Computed values

We ran DFT (r2SCAN) on chromium on the titanium sublattice at the γ<sub>us</sub> configuration for (10-10) slip by 1/3[-12-10] in titanium (Ti) (space group P6<sub>3</sub>/mmc) (remark: not checked against measurements; this method probably overstates the magnetism) and found that its segregation energy at the site closest to the fault plane (negative = bound) is -0.274 eV.
When interstitial He at the (5,3) triple Shockley stacking fault on the (0001) plane of silicon carbide (SiC) (space group P6<sub>3</sub>mc) (4H, Zhdanov sequence towards the Si face, q = 0) is calculated with PBEsol on rescaled r2SCAN geometries (VASP) (remark: not checked against measurements), the guest–fault segregation energy, lowest site near the fault centre, negative if bound is -0.005 eV.